crystal & symmetry & method & calculated smallest valence-to-conduction band gap at the same k-point [eV] \\
\hline
Cd$_3$Zn$_3$Se$_5$Te & P3m1 & r2SCAN meta-GGA & 0.922 \\